Within HSE06, Cl migration by the interstitial mechanism in SnO (P4/nmm) (tetragonal, charge -1) is found to have a migration barrier (within the (0 0 1) plane) of 0.09 eV. The (100) surface of MgHg2Se3 (Imm2) (ending in MgHg2Se3 over MgHg2Se3) was studied in r²SCAN+rVV10, where its tensile surface stress averaged over directions equals 0.3 N/m. The (001) face of monoclinic AgVOF4 (P21/c, monoclinic) (outermost layer F, subsurface F) was studied in r2SCAN, where its outer atoms move out from slab middle (F) equals -0.14 Å. rhombohedral YHI2 (R3m, rhombohedral) was studied in r²SCAN+rVV10, where its layer electron affinity equals 2.69 eV, its layer thickness between outermost nuclei equals 4.23 Å, its layer strain when freed equals 0.0 %, its layer spacing in the crystal equals 7.72 Å and its shortest contact between layers equals 4.19 Å. The (11-20) face of hexagonal YSc2Mg6 (P6/mmm, hexagonal) (outermost layer Mg (out of 3 Mg), subsurface 2 Mg (out of 3 Mg) and YSc2) was studied in r2SCAN, where its surface energy equals 1.11 J/m2. An oxygen self-interstitial (O_{i}) in triclinic Bi3SbO7 (P-1, triclinic) was studied in HSE06, where its transition level above valence band (0/-2) equals 1.23 eV and its transition level below conduction band (0/-2) equals 2.29 eV. The (100) surface of Sr4Ti4O11 (Amm2) (ending in Ti2O3 over 2 O and, on the other side, ending in 2 O over 2 Sr) was studied in r2SCAN, where its mean surface energy equals 1.10 J/m² and its mean tensile surface stress averaged over directions equals 1.4 N/m. N vacancy in CaCuN (P42/mmc) was studied in r²SCAN with HSE06 band edges, where its zero phonon line (hole capture at charge 0) equals 1.20 eV, its relaxation energy (hole capture at charge 0) equals 0.18 eV, its mean phonon energy (hole capture at charge 0) equals 40 meV, its lower bound on the Huang Rhys factor (hole capture at charge 0) equals 4.6, its classical barrier to nonradiative capture (hole capture at charge 0) equals 1.46 eV and its emission peak if radiative (hole capture at charge 0) equals 1.02 eV. Within r²SCAN+rVV10 with HSE06 band edges, gold on the potassium site (Au_{K}) in rhombohedral K3Au3Sb2 (R-3m, rhombohedral) (growth environment most conducive to this defect, lattice site 6c (0, 0, 0.42)) (remark: From another starting structure this defect rearranged the whole cell, so a lower form exists, its energies are upper limits, and its levels may be wrong) is found to have a formation energy with Fermi level at valence band top (charge +2) of 0.90 eV, a formation energy with Fermi level at valence band top (charge 0) of 0.84 eV, a formation energy with Fermi level at valence band top (charge -1) of 2.42 eV and a formation energy with Fermi level at valence band top (charge -2) of 3.76 eV. The (01-1) face of triclinic BaAg2SnTeSe3 (P1, triclinic) (outermost layer a half layer of Ba, subsurface Se, from the bulk band edges) was studied in HSE06, where its ionization energy equals 3.46 eV. Within r2SCAN, Ba and Ca on each other's sites in Ba3Ca2Si2N6 (C2/c) (charge: 0) is found to have an energy to exchange two nearby atoms of 0.99 eV. Within r²SCAN+rVV10 with HSE06 band edges, Cl on S's site in Tl3SbS3 (R3m) is found to have a unpaired electrons (charge +1) of 0.00, a unpaired electrons (charge 0) of 1 and a unpaired electrons (charge -1) of 0.00. The (010) face of monoclinic C16H12N2O5Pb (C2/c, monoclinic) (outermost layer 2 O, subsurface 2 H) was studied in r²SCAN+rVV10, where its outer atoms move out from slab middle (O) equals -0.41 Å. A copper-site vacancy (V_{Cu}) in hexagonal Y3CuGeSe7 (P63, hexagonal) was studied in DD-RSH-CAM (remark: further charges may be stable), where its transition level above valence band (+1/-1) equals 0.43 eV and its transition level below conduction band (+1/-1) equals 1.89 eV. The (10-10) face of trigonal Ga2Al4O9 (P-3c1, trigonal) (outermost layer O, subsurface Al2O2, from the bulk band edges) was studied in HSE06, where its electron affinity equals 2.19 eV. Cesium on the cadmium site (Cs_{Cd}) in orthorhombic CsHoCdTe3 (Cmcm, orthorhombic) was studied in r²SCAN+rVV10 with HSE06 band edges, where its unpaired electrons (charge +1) equals 0.00, its unpaired electrons (charge 0) equals 1 and its unpaired electrons (charge -1) equals 0.00.